Computed values

We ran PBEsol ΔSCF on r2SCAN+rVV10 geometries on a Cl atom (in Cl4Mo; bonded to Mo, and to 2 Cu of the surface; one of 2 alike) of the adsorbed product of the step MoCl5 → MoCl4* + Cl* on clean Cu(111) surface (at a coverage of 1.14/nm²) (remark: not checked against measurements; the product may have lower forms) and found that its core-level Cl 2p3/2 binding-energy shift (relative to Cl bonded to H in gaseous HCl, after adding the adsorbate-free surface's work function) is -3.92 eV.